Calculated properties

Formula  Space group  Functional  Energy release (−ΔE) on reactive uptake of CO₂ [eV per molecule]  Gravimetric CO₂ uptake in the first step [%]
Ba2ScIrO6  Fm-3m  DFT-r2SCAN  1.47  9.7